First-principles data

Calculations on ordered AlAs$_{0.5}$Sb$_{0.5}$ in P$\bar{4}$m2, No. 115 (+3% biaxial strain parallel to (001), zero out-of-plane strain) with PBEsol yield a lowest zone-center optical phonon frequency (negative if imaginary) of 81.89 1/cm.
With PBE, we obtain for HfZrTi$_{2}$O$_{8}$ in I$\bar{4}$, No. 82 (fixed HfZrGe$_{2}$O$_{8}$ cell) a lowest zone-center optical phonon frequency (negative if imaginary) of 122.9 1/cm and an average high-frequency dielectric constant of 5.859.
With PBEsol, we obtain for ordered Mg$_{0.5}$Zn$_{0.5}$O in Pmmn, No. 59 (+1% (010) biaxial strain) a lowest zone-center optical phonon frequency (negative if imaginary) of 124.4 1/cm and an average high-frequency dielectric constant of 4.135.
Calculations on Al5PAs2Sb2 in Cm with PET-MAD-S 1.6 (machine-learned potential) yield a lowest zone-center optical phonon frequency (negative if imaginary) of 62.96 1/cm.
Calculations on Hg$_{2}$SbI in P3m1, No. 156 with SevenNet-0 (machine-learned potential) yield a lowest zone-center optical phonon frequency (negative if imaginary) of 20.22 1/cm.
Calculations on InGaBAs$_{3}$ in P3m1, No. 156 with PET-OMAD-S (machine-learned potential) yield a lowest zone-center optical phonon frequency (negative if imaginary) of 36.43 1/cm.
With PET-OMAD-S (machine-learned potential), we obtain for SrInBi in P6$_{3}$/mmc, No. 194 a lowest zone-center optical phonon frequency (negative if imaginary) of -32.47 1/cm.
With PBEsol, we obtain for Sr$_{4}$As$_{2}$O in I4/mmm, No. 139 a lowest zone-center optical phonon frequency (negative if imaginary) of 20.70 1/cm.
Calculations on Cd$_{3}$Hg$_{3}$S$_{5}$Se in P3m1, No. 156 with PET-OMAD-S (machine-learned potential) yield a lowest zone-center optical phonon frequency (negative if imaginary) of 16.85 1/cm.
With MACE-MPA-0+D3(BJ) (machine-learned potential), we obtain for BaCaSb$_{4}$O$_{12}$ in P$\bar{3}$1m, No. 162 a lowest zone-center optical phonon frequency (negative if imaginary) of 64.70 1/cm.
With LDA, we obtain for ordered Sn$_{0.75}$Ge$_{0.25}$Se in Cm, No. 8 a lowest zone-center optical phonon frequency (negative if imaginary) of 18.29 1/cm.
Calculations on tetradymite-type Sb2SeTe2 in R-3m (+3% biaxial strain in the (0001) plane) with MACE-MPA-0+D3(BJ) (machine-learned potential) yield a lowest zone-center optical phonon frequency (negative if imaginary) of 54.24 1/cm.
With Stillinger-Weber (force field), we obtain for Cd$_{6}$S$_{4}$TeSe in R3, No. 146 a lowest zone-center optical phonon frequency (negative if imaginary) of 81.60 1/cm.
Calculations on Ba2IrO4 in I4/mmm (-1.5% uniaxial strain along [100]) with MACE-MPA-0 (machine-learned potential) yield a lowest zone-center optical phonon frequency (negative if imaginary) of 80.84 1/cm.
Calculations on gallium nitride (GaN) with r2SCAN yield a lowest zone-center optical phonon frequency (negative if imaginary) of 137.5 1/cm.
With r2SCAN, we obtain for hexagonal hafnium diboride (uniaxial strain ε = +1.5% along [0001]) a lowest zone-center optical phonon frequency (negative if imaginary) of 435.5 1/cm.